First-principles data

Calculations on n-type carriers in CaV2O6 (calcium metavanadate) (C2/m) with HSE06 + SOC yield a 600 K Seebeck coefficient when doped to 1e+18 carriers per cubic centimeter of -835 μV/K, a 600 K Seebeck coefficient when doped to 1e+19 carriers per cubic centimeter of -637 μV/K, a 600 K Seebeck coefficient when doped to 1e+20 carriers per cubic centimeter of -439 μV/K and a 600 K Seebeck coefficient when doped to 1e+21 carriers per cubic centimeter of -243 μV/K. Calculations on electrons in Ba2TaN3 (C2/c) with HSE06 + SOC yield a 600 K Seebeck coefficient when doped to 1e+18 carriers per cubic centimeter of -602 μV/K, a 600 K Seebeck coefficient when doped to 1e+19 carriers per cubic centimeter of -404 μV/K, a 600 K Seebeck coefficient when doped to 1e+20 carriers per cubic centimeter of -213 μV/K and a 600 K Seebeck coefficient when doped to 1e+21 carriers per cubic centimeter of -80 μV/K. With r²SCAN + SOC, we obtain for n-type carriers in Pr(OH)3 (praseodymium(III) hydroxide) (P63/m) a 600 K Seebeck coefficient when doped to 1e+18 carriers per cubic centimeter of -516 μV/K, a 600 K Seebeck coefficient when doped to 1e+19 carriers per cubic centimeter of -320 μV/K, a 600 K Seebeck coefficient when doped to 1e+20 carriers per cubic centimeter of -142 μV/K and a 600 K Seebeck coefficient when doped to 1e+21 carriers per cubic centimeter of -37 μV/K. With r²SCAN + SOC, we obtain for n-type carriers in tetragonal bismuthyl bromide (P4/nmm) a 600 K Seebeck coefficient when doped to 1e+18 carriers per cubic centimeter of -518 μV/K, a 600 K Seebeck coefficient when doped to 1e+19 carriers per cubic centimeter of -322 μV/K, a 600 K Seebeck coefficient when doped to 1e+20 carriers per cubic centimeter of -149 μV/K and a 600 K Seebeck coefficient when doped to 1e+21 carriers per cubic centimeter of -40 μV/K. Calculations on hole transport in HfTiO4 (hafnium titanate) (P1) with HSE06 + SOC yield a 600 K Seebeck coefficient when doped to 1e+18 carriers per cubic centimeter of 796 μV/K, a 600 K Seebeck coefficient when doped to 1e+19 carriers per cubic centimeter of 598 μV/K, a 600 K Seebeck coefficient when doped to 1e+20 carriers per cubic centimeter of 401 μV/K and a 600 K Seebeck coefficient when doped to 1e+21 carriers per cubic centimeter of 213 μV/K. Calculations on holes in tetragonal zircon BiVO4 (I41/amd) with r²SCAN + SOC yield a 600 K Seebeck coefficient when doped to 1e+18 carriers per cubic centimeter of 664 μV/K, a 600 K Seebeck coefficient when doped to 1e+19 carriers per cubic centimeter of 467 μV/K, a 600 K Seebeck coefficient when doped to 1e+20 carriers per cubic centimeter of 274 μV/K and a 600 K Seebeck coefficient when doped to 1e+21 carriers per cubic centimeter of 115 μV/K. With HSE06 + SOC, we obtain for n-type carriers in CuIn3P2S2 (P-4m2) a 600 K Seebeck coefficient when doped to 1e+18 carriers per cubic centimeter of -310 μV/K, a 600 K Seebeck coefficient when doped to 1e+19 carriers per cubic centimeter of -138 μV/K and a 600 K Seebeck coefficient when doped to 1e+20 carriers per cubic centimeter of -44 μV/K. With r²SCAN + SOC, we obtain for n-type carriers in Tl2HgSnSe4 (I-42m) (remark: The undoped crystal's own electrons and holes change the coefficient by 10 μV/K or more up to 10¹⁸ per cm³ at 900 K, and the second set's often at heavier doping and lower temperature too. Those values hang on the gap, and on giving electrons and holes the same relaxation time. r2SCAN usually makes a gap too narrow. HSE06 gives these bands a gap of 0.91 eV) a 600 K Seebeck coefficient when doped to 1e+18 carriers per cubic centimeter of -603 μV/K, a 600 K Seebeck coefficient when doped to 1e+19 carriers per cubic centimeter of -408 μV/K, a 600 K Seebeck coefficient when doped to 1e+20 carriers per cubic centimeter of -217 μV/K and a 600 K Seebeck coefficient when doped to 1e+21 carriers per cubic centimeter of -70 μV/K.